- HgHfBr6 (space group R-3): PBEsol softest optical mode frequency at q = 0 (negative if unstable) 23.99 cm⁻¹, average high-frequency dielectric constant 6.070, n∞ (orientational average) 2.464
- monoclinic BaCO3, 4 GPa: r2SCAN softest optical mode frequency at q = 0 (negative if unstable) 51.76 cm⁻¹, average high-frequency dielectric constant 2.901, n∞ (orientational average) 1.703 [lab value: BaCO3 (Pnma) at ambient pressure: refractive index 1.6 (pigment)]
- hexagonal beta-CuCNS: PBEsol (remark: doubtful: two programs disagree under PBEsol) softest optical mode frequency at q = 0 (negative if unstable) 17.39 cm⁻¹
- YNiB2 (space group Amm2), at 4 GPa: HSE06 softest optical mode frequency at q = 0 (negative if unstable) 148.9 cm⁻¹
- Ba2CdF6 (space group P-3m1), cell parameters taken from Ba2MgF6: r2SCAN+D4 softest optical mode frequency at q = 0 (negative if unstable) -88.74 cm⁻¹, average high-frequency dielectric constant 2.684, n∞ (orientational average) 1.638, optical birefringence (extraordinary minus ordinary) 0.010
- ordered Ba0.25Sr0.75NiSi (space group I4mm): r2SCAN softest optical mode frequency at q = 0 (negative if unstable) 73.95 cm⁻¹
- TiSeTe (space group P63mc): r2SCAN+rVV10 softest optical mode frequency at q = 0 (negative if unstable) 16.16 cm⁻¹
- AuSbAs (space group P3m1): PET-OMAD-S (machine-learned potential) softest optical mode frequency at q = 0 (negative if unstable) 64.61 cm⁻¹
- orthorhombic MgSiN2, (100) in-plane biaxial strain of +2.25%, no out-of-plane cell relaxation: r2SCAN softest optical mode frequency at q = 0 (negative if unstable) 220.6 cm⁻¹, average high-frequency dielectric constant 4.142, n∞ (orientational average) 2.035
- BeZn2Te3 (space group Imm2): HSE06 softest optical mode frequency at q = 0 (negative if unstable) 59.36 cm⁻¹
- ordered HgSe0.2Te0.8 (space group I-4m2): PBEsol softest optical mode frequency at q = 0 (negative if unstable) 17.50 cm⁻¹
- AuAsO4 (space group I-4): MACE-MPA-0 (machine-learned potential) softest optical mode frequency at q = 0 (negative if unstable) 152.4 cm⁻¹